Simulation summary

Compound & Symmetry & System & Functional & Remark & Result \\
\hline
gas-phase reaction VCl3(OtBu) → VCl3 + OtBu & - & - & a collision-limit estimate on ωB97M(2)//PBE0-D3(BJ) & not checked against measurements & common logarithm of an upper bound on the high-pressure-limit rate constant in s⁻¹ at 200 °C -20.7; common logarithm of an upper bound on the high-pressure-limit rate constant in s⁻¹ at 300 °C -13.7; common logarithm of an upper bound on the high-pressure-limit rate constant in s⁻¹ at 400 °C -8.8 \\
Al on free-standing pristine 1L 1H-WSe$_2$ under +2% biaxial strain (tensile) & - & in its adsorbed configuration & r2SCAN+rVV10 & the spin state depends on the k-mesh & Hirshfeld spin moment of Al 0.01 Bohr magnetons; total magnetic moment 1 Bohr magnetons \\
unsupported ultrathin film of rutile-phase SnO$_2$ (P42/mnm) consisting of 7 cation planes parallel to (001) & - & uncovered surfaces & r2SCAN+rVV10 & not checked against measurements & surface formation energy (mean of both faces) 2.37 J/m²; total energy referenced to the bulk rutile structure (space group P42/mnm) 954.1 meV per cation; size of the vacuum-level shift from one face to the other 0.01 eV \\
zinc-blende AlAs & - & Er dopant on an Al site (ErAl) & r²SCAN & - & d$_{NN}$(Er–As) at q = 0 2.66 Å; Er displacement from the ideal lattice site, charge state 0 0.16 Å \\
gaseous Ru(PhEt)(cod) & - & name: (1,5-cyclooctadiene)(ethylbenzene)ruthenium & binary-encounter-Bethe (BEB) theory on Hartree-Fock orbitals with an ωB97M-V threshold & not checked against measurements; Hartree-Fock's electronic state may differ from DFT's & electron-impact ionisation rate coefficient for Maxwellian electrons at kT = 2 eV 2.1e-15 m³/s; electron-impact ionisation rate coefficient for Maxwellian electrons at kT = 3 eV 1.3e-14 m³/s; electron-impact ionisation rate coefficient for Maxwellian electrons at kT = 5 eV 6.7e-14 m³/s; electron-impact ionisation rate coefficient for Maxwellian electrons at kT = 10 eV 3.2e-13 m³/s \\
RuAl & Pm-3m & P migration by the interstitial mechanism, under 1 bar of P2, as if the solution stayed dilute and no compound formed & PBEsol + harmonic transition-state theory on rescaled r2SCAN geometries and vibrations & not checked against measurements & log10 permeability in atoms/(m·s) at 100 °C -9.4; log10 permeability in atoms/(m·s) at 400 °C 2.6; log10 permeability in atoms/(m·s) at 800 °C 8.2 \\
unsupported (100) nanosheet comprising 6 cationic layers of orthorhombic Pca21-Hf$_{0.5}$Zr$_{0.5}$O$_2$ & - & spontaneous polarization along c, Hf/Zr/Hf/Zr plane sequence, top and bottom surfaces each with 1 H$_2$O added per 26 Å² & r2SCAN+rVV10 & the same calculation in HSE06 missed its lab check; sensitive to the arrangement of H; the k-mesh can miss a band edge & depth of the bulk valence band maximum below the vacuum level of the positive polar face 7.08 eV; ionisation potential from the bulk valence band maximum at the negatively polarised face 7.29 eV \\
surface reaction CH$_2$CH$_2$I(ads) + O(ads) → CH$_2$ICH(ads) + OH(ads) on Mo(110) & - & - & harmonic transition-state theory on r2SCAN+rVV10//rev-vdW-DF2 & the same calculation in rev-vdW-DF2 missed its lab check on barriers; only an estimate, as no saddle converged; a reactant or product has no intact minimum & log10(k$_f$/s⁻¹) at 200 °C, per site at unit coverages 5.9; log10(k$_f$/s⁻¹) at 300 °C, per site at unit coverages 7.0; log10(k$_f$/s⁻¹) at 400 °C, per site at unit coverages 7.7 \\
Pca21-phase ZrO$_2$ doped with 6.25% Gd and 3.12% Ge (cation-site basis) and containing 1.56% compensating O vacancies (O-site basis) & - & unstressed, one Zr$_{29}$Gd$_2$GeO$_{63}$ special quasi-random structure, single-domain, long axis labelled 1, positive 3 along the polarization relative to the fluorite parent phase & r²SCAN & not checked against measurements; functionals disagree widely & piezoelectric stress constant e33 -0.91 C/m² \\
polar orthorhombic (Pca21) ZrO2 with Ga on 3.12% of the cation sites and F on 1.56% of the anion sites & - & stress-free, one quasi-random Zr31GaO63F cell, uniform polarization reversal through the tetragonal structure & r²SCAN & not checked against measurements & polarization reversal barrier 34.4 meV per formula unit; energy offset of the reversed-polarization state from the starting state, without dopant migration 11.2 meV per formula unit; ferroelectric polarization P$_s$ along c, half of the total reversal 2P_s 47.6 μC cm⁻² \\
wurtzite Al0.67Sc0.33N with La on 16.7% of the cation sites & - & (0001) film at -2% biaxial strain, one quasi-random Al24Sc16La8N48 cell, lowest unconstrained path found for polarization reversal in 48 formula units & r²SCAN & not checked against measurements & polarization reversal barrier 33.1 meV per formula unit \\
surface reaction MoI(ads) → Mo(ads) + I(ads) on hexagonal MoSi$_2$(10$\bar{1}$1) with Si termination & - & - & rev-vdW-DF2 & the surface itself rearranges; the saddle is mainly another motion than the bond's breaking & molybdenum-iodine distance in the activated complex (bond being broken) 2.76 Å; magnitude of the TS imaginary frequency with the slab atoms held fixed 18 cm-1; net charge on the adsorbate at the saddle point (Bader partitioning) -0.12 e; ZPE difference between transition state and initial state -0.01 eV \\
4H-SiC & P63mc & N on C's site next to a vacancy of Si, 4H polytype, charge -1, Cs symmetry, atom: the defect's N, with 3 Si as neighbours & PBEsol at r2SCAN's lattice & - & highest local vibrational mode (LVM) frequency with only this atom allowed to move 753 cm-1 \\
TMS-capped α-cristobalite SiO$_2$(101) (2.4 OTMS/nm², 2.4 OH/nm²) & - & etch step (*O)Si(CH3)3 + HI(g) → (*O)SiI(CH3)2 + CH4(g) (HI replacing CH3), lateral cell area of 1.63 nm² & r2SCAN+rVV10 & - & QTAIM charge of the reacting Si atom in the transition state 2.96 e; QTAIM charge of the reacting C atom in the transition state -0.24 e; QTAIM charge of the reacting I atom in the transition state -0.70 e; QTAIM charge of the reacting H atom in the transition state -0.02 e \\
clean ruthenium (0001) surface & - & RuO4 adsorbed on a full inhibitor layer of 2,2,6,6-tetramethyl-3,5-heptanedione (enol) (bound by Hthd → C11H19O2* + ½ H2; 1.9 per nm²), surface cell area 1.57 nm², p = 10 Pa & transition-state theory on rev-vdW-DF2//r2SCAN+rVV10 & not checked against measurements; the adsorbed precursor is ionized, so this holds only at about one per cell; with estimated vibrations & common logarithm of the fraction of sites occupied by the intact molecule at equilibrium at 250 °C, disregarding reactions -3.8 \\
SiCH3 on Al-terminated θ-CuAl2(001) & - & - & RPBE//rev-vdW-DF2 & the same calculation in rev-vdW-DF2 missed its lab check & E$_{form}$ (ref. CH$_4$(g), SiH$_4$(g), H$_2$(g)) 0.18 eV \\
gas-phase dissociation MeSH → CH2SH + H & - & parent molecule: methanethiol & r2SCAN-D4//ωB97X-D3(BJ) & not checked against measurements & BDE at 0 K 3.80 eV \\
a regular Al-O bond near the interface of amorphous Al2O3 on amorphous InGaZnO4 & - & 0.3 Å into the amorphous InGaZnO4 from interface 1, total charge 0, reaction: among the atoms of Al-O + H2, a step that breaks In-O, Zn-O, Zn-O and H-H and forms Zn-O, Zn-H, Zn-O and O-H & HSE06 + transition-state theory with a kT/h prefactor & one path at one site in one model; a more direct path may be much lower; not checked against measurements & log10(k$_f$/s⁻¹) with zero-point energy correction at 125 °C -9.5; log10(k$_f$/s⁻¹) with zero-point energy correction at 400 °C -0.1; log10 of the reverse-reaction rate per second with zero-point vibrational energy correction, 125 °C 1.9; log10 of the reverse-reaction rate per second with zero-point vibrational energy correction, 400 °C 6.7 \\
initially bare Al(111), after adsorbing 3.6 H per nm² & - & 0.83 nm² cell & rev-vdW-DF2//r2SCAN+rVV10 & r2SCAN+rVV10 missed its lab check on level shifts & electron work function 4.43 eV; change in work function from the unmodified surface 0.19 eV \\
perovskite SrTiO$_3$ with 1 Mg_Ti and 2 Nb_Ti substitutions in 4 formula units & - & lowest-energy configuration found, zero stress, space group P1, pseudocubic axes with a ≤ b ≤ c & PBEsol on r2SCAN+rVV10 geometries & not checked against measurements & mean Born dynamical charge of titanium in the a direction 6.90 e; average Z*$_{bb}$(Ti) 6.76 e; mean Z*$_{cc}$(Ti) 6.70 e; mean Born dynamical charge of magnesium in the a direction 2.73 e; average Z*$_{bb}$(Mg) 2.68 e; mean Z*$_{cc}$(Mg) 2.68 e \\
an isolated pair of neutral Br and Re atoms & - & lowest electronic state found, relative to the separate atoms & scalar-relativistic CCSD(T) & not checked against measurements; lacks spin-orbit coupling, which matters here & interatomic potential energy U(r) at r = 1.1 Å 136.0 eV; interatomic potential energy U(r) at r = 1.2 Å 86.70 eV; interatomic potential energy U(r) at r = 1.3 Å 55.47 eV; interatomic potential energy U(r) at r = 1.4 Å 35.41 eV; interatomic potential energy U(r) at r = 1.5 Å 22.42 eV; interatomic potential energy U(r) at r = 1.6 Å 13.50 eV \\
Pt/α-Al$_2$O$_3$(0001) (single adatom, clean surface) & - & unreacted on the surface & GGA-PBEsol & the same calculation in r2SCAN+rVV10 missed its lab check; the program warned about an electronic state & energy gain on adsorption of an isolated atom, E(slab) + E(free atom) − E(adatom/slab) 2.54 eV \\
NH$_2$/H-terminated Si(100)-(2×1) (one of each per dimer, all NH$_2$ on the same side of the dimer row) & - & reaction NH2* + aniline → NHPh* + NH3, lateral cell area: 1.18 nm² & r2SCAN+rVV10 & - & d(Si–N) of the new bond in the product 1.75 Å \\
c-In$_2$O$_3$ & - & Br dopant on an O site (BrO), defect charge of +3 & r²SCAN & such values missed their lab check & initial-state O 1s core-level shift ΔE$_B$ with respect to the perfect crystal for the atom at 1.8 Å from the defect centre 3.51 eV; initial-state O 1s core-level binding-energy shift relative to the perfect crystal (single atom 3.0 Å from the defect center, lower value of the 2 inequivalent sites at that distance) 1.05 eV; initial-state O 1s core-level binding energy shift relative to the pristine crystal for an atom 3.0 Å from the defect center (higher value of 2 inequivalent site types at that distance) 1.29 eV; initial-state O 1s core-level shift ΔE$_B$ with respect to the perfect crystal for the atom at 3.1 Å from the defect centre 1.03 eV; initial-state O 1s core-level shift ΔE$_B$ with respect to the perfect crystal for the atom at 3.2 Å from the defect centre 1.48 eV; mean O 1s BE shift vs. defect-free bulk in the initial-state approximation (2 atoms 3.3 Å from the defect centre, lower-valued of 2 groups at this distance) 1.11 eV \\
clean Si$_{0.5}$Ge$_{0.5}$(100)-p(2×2) with buckled dimers & - & SiH4 adsorbed, surface cell area 1.22 nm², p = 10 Pa & transition-state theory on r2SCAN+rVV10 & not checked against measurements; one random arrangement of the alloy & common logarithm of the fraction of sites occupied by the intact molecule at equilibrium at 250 °C, disregarding reactions -6.8 \\
polar orthorhombic (Pca21) HfO2 with Ce on 37.5% of the cation sites & - & stress-free, one quasi-random Hf20Ce12O64 cell & r2SCAN+rVV10 & the polar phase is strongly distorted & effective coordination of Ce atoms 6.9; mean bond distance of Ce to its bonded neighbours 2.287 Å; effective coordination of Hf atoms 6.6; mean bond distance of Hf to its bonded neighbours 2.144 Å; effective coordination of O atoms 3.3; mean bond distance of O to its bonded neighbours 2.185 Å \\
N(CH$_3$)$_2$(a) → CH$_3$NCH$_2$(a) + H(a) on the Si-terminated (110) face of Mo$_3$Si & - & - & r2SCAN+rVV10//rev-vdW-DF2 & not checked against measurements & energy change of the surface reaction, each species adsorbed on its own 0.41 eV \\
In4AsP3 & P-43m & interstitial Ti, an ordered alloy, in the growth that favours it most, with chemical potentials relative to the elements of -1.98 eV for Ti & r2SCAN+rVV10 with HSE06 band edges & a lower state may be missing; an unsure finite-size correction; not checked against measurements & formation energy at the VBM for charge state +4 0.92 eV \\
monoclinic ZrO$_2$, space group P21/c, doped with nickel (3.12% of cation sites) and containing 1.56% compensating oxygen vacancies & - & stress-free, Zr$_{31}$NiO$_{63}$ SQS supercell, one configuration & HSE & not checked against measurements & minimum pseudocubic lattice parameter 5.152 Å; intermediate-length cell edge in the pseudocubic setting 5.184 Å; largest of the three pseudocubic cell lengths 5.326 Å \\
amorphous form of InGaZnO$_4$ & - & In atom (bonded to 6 O; 2.65 Å from the defect) at interstitial H (charge +1; as a hydroxyl; nearest metals In at 2.4 Å, In at 2.7 Å, Zn at 2.8 Å, Ga at 2.8 Å and In at 2.9 Å) & LAK on r2SCAN geometries & such values missed their lab check, which had only other elements; a learned potential made the glass & ¹¹⁵In NMR quadrupolar coupling parameter C_Q 146 MHz \\
unsupported (011) nanosheet comprising 4 cationic layers of orthorhombic Pca21-ZrO$_2$ & - & polar axis: c, adsorbates: none, face labels: as-cut polarization & PBEsol on r2SCAN+rVV10 geometries & not checked against measurements; the film left that phase as it relaxed, and what it became depends on the search & slab energy in excess of the bulk crystal divided by the total area of both surfaces 1.080 J/m²; relative energy with the bulk monoclinic (P21/c) phase set to zero 689.6 meV per cation; ΔE$_{vac}$ (P+ surface minus P− surface) 0.00 eV \\
Σ53 (720)[001] symmetric tilt grain boundary in fcc Cu & - & - & PBEsol + Landauer transport & the same calculation in r2SCAN missed its lab check & specific resistance 0.138 fΩ m²; 1 − T̄ (T̄ = mean electron transmission probability) 13.6 %; G/A (Landauer) 0.9868 ×10¹⁵ S/m² \\